First-principles data

Q: What does HSE06 with spin-orbit coupling give for Ag3PbSI3 (space group R3m)?
A: The proportion of conduction band edge spin polarization along one axis, HSE06 hybrid functional is 50 %, the HSE06 spin-splitting energy ΔE at the CBM is 159 meV, the HSE06+SOC band gap is 1.56 eV, the HSE06 spin splitting at the valence band maximum is 16 meV, the Rashba spin-orbit coupling parameter at the bottom of the conduction band in HSE06 is 1.63 eV Å and the overall proportion of CBM spin polarization along one axis from HSE06 is 50 %.

Task: estimate the r2SCAN+rVV10 result for LiAuS (space group Cmcm).
Answer: ε_s 10.0